With r²SCAN with spin-orbit coupling, we obtain for intermetallic KSn [I4₁/acd, tetragonal] (temperature: 600, doping: 19) an electron conductivity effective mass at 600 K and a carrier concentration of 10¹⁹ cm⁻³ of 0.85 m₀, a maximum n-type power factor at 600 K (τ = 10 fs) of 33.0 μW/(cm K²), a maximum n-type power factor along the best axis at 600 K (τ = 10 fs) of 46.9 μW/(cm K²), a hole inertial (conductivity) effective mass at 600 K for p = 10¹⁹ cm⁻³ of 1.27 m₀, a power factor S²σ at optimal hole doping at 600 K for a relaxation time of 10 fs of 10.8 μW/(cm K²) and a maximum p-type power factor along the best axis at 600 K (τ = 10 fs) of 15.3 μW/(cm K²).